Simulation summary

optB86b-vdW+SOC predicts that the (110) surface of IrCoGe2 (space group Fm-3m) (8.5 Å film) (remark: doubtful) has a WF of 4.85 eV.
GGA-PBEsol gives the PdCu5(100) surface (space group Cmmm, no. 65) (3.7 Å thick film) a WF of 4.92 eV.
HSE06 hybrid DFT gives a film, in (101) orientation, of Ta4FeRh (thickness ≈ 8 Å, Mn substituted for the outermost Fe) a WF of 4.37 eV.
TM gives a 2D sheet of scandium monochloride (space group R-3m, no. 166) (3L) a WF of 4.40 eV.
HSE06 hybrid DFT gives the ScNiAl4(110) surface (space group P21/m, no. 11) (11.4 Å thick film) a WF of 4.09 eV.
vdW-DF2 predicts that the (110) surface of Ir5InGa4 (space group P4/mmm) (4.2 Å film) has a WF of 4.81 eV.
HSE06 hybrid DFT predicts that the Nb10C7(110) surface (space group C2/m, no. 12) (9.7 Å thick film) has a WF of 3.80 eV.
r2SCAN meta-GGA predicts that the Mg3ScNi4(110) surface (space group P4/mmm, no. 123) (6.5 Å thick film) has a WF of 4.07 eV.
GGA-PBEsol gives the ZrSbSe(100) surface (space group Immm, no. 71) (3.8 Å thick film) (remark: doubtful) a WF of 3.99 eV.
mBEEF predicts that the SrAuCuGe2(100) surface (space group I-4m2, no. 119) (10.9 Å thick film) has a WF of 4.03 eV.
SOGGA predicts that the VRh2Ga(100) surface (space group I4/mmm, no. 139) (3.9 Å thick film) has a WF of 4.58 eV.
r2SCAN+D3(BJ)-ATM+SOC gives the L12 Pt3Sn(311) surface (4.8 Å thick film) a WF of 5.00 eV.
GGA-PBEsol gives the BaPd2Ga(11-20) surface (space group R-3m, no. 166) (4.4 Å thick film) a WF of 3.69 eV.
r2SCAN+rVV10 predicts that a 2D sheet of Zr2VTe6 (space group C2/m, no. 12) (1 ML) has a WF of 5.36 eV.
HSE06 hybrid DFT predicts that the (101) surface of Hf5AlPb2 (space group I4/mcm) (7.4 Å film) has a WF of 3.62 eV.
r2SCAN meta-GGA predicts that a (100) film of Sc4TiAs5 (about 8 Å thick ({310} on the underlying cubic axes)) has a WF of 4.04 eV.
HSE06 hybrid DFT predicts that the Ca6NiAs2(10-10) surface (space group P-62m, no. 189) (20.4 Å thick film) has a WF of 2.48 eV.
r2SCAN meta-GGA predicts that a film, in (001) orientation, of Y5Ir2 (thickness ≈ 7 Å, Co substituted for the outermost Ir) has a WF of 3.09 eV.
DFT-LDA gives the CaNbB4(11-20) surface (space group P6/mmm, no. 191) (9.3 Å thick film) a WF of 3.76 eV.
r2SCAN meta-GGA predicts that the (010) surface of Au6Ag5Ge (space group C2/m) (4.3 Å film) has a WF of 4.57 eV.
GGA-PBEsol predicts that the Ta2Nb2Mn(101) surface (space group I4/mmm, no. 139) (12.4 Å thick film) has a WF of 3.54 eV.
MS-B86bl predicts that the (10-10) surface of Mg6Rh2Pd (space group P-3m1) (7.8 Å film) has a WF of 3.72 eV.
GGA-PBEsol gives the (100) surface of TiVAl2 (space group I4/mmm) (5.8 Å film) a WF of 4.28 eV.
GGA-PBEsol gives the CaLa2Pd2(100) surface (space group P4/mbm, no. 127) (11.9 Å thick film) a WF of 2.84 eV.
GGA-PBEsol predicts that the Sb3Te2Se2(010) surface (space group C2/m, no. 12) (10.7 Å thick film) (remark: doubtful) has a WF of 4.44 eV.
DFT-LDA gives the ZrCo2P2(11-20) surface (space group P-3m1, no. 164) (7.3 Å thick film) a WF of 4.66 eV.
HSE06 hybrid DFT gives the (100) surface of AuAsTe (space group C2/m) (11.5 Å film) (remark: doubtful: this k-mesh is coarse for a metal) a WF of 4.66 eV.
r2SCAN meta-GGA gives a film, in (101) orientation, of Ti3Mo2Zn (approx. thickness: 9 Å, orientation: {310} (parent cubic basis), substitution: Zr for outermost Ti) a WF of 3.25 eV.
r2SCAN+D3(BJ)+SOC gives the Pt5Cu6Zn(001) surface (space group Immm, no. 71) (17.1 Å thick film) a WF of 5.17 eV.
r2SCAN meta-GGA gives the NiSbAs(010) surface (space group Pmn21, no. 31) (9.8 Å thick film) (remark: doubtful) a WF of 4.56 eV.
WC gives the strontium phosphide(10-10) surface (space group P-3m1, no. 164) (4.4 Å thick film) a WF of 2.68 eV.
GGA-PBEsol predicts that the Ti3Nb2Ru5(110) surface (space group P4/mmm, no. 123) (6.5 Å thick film) has a WF of 4.63 eV.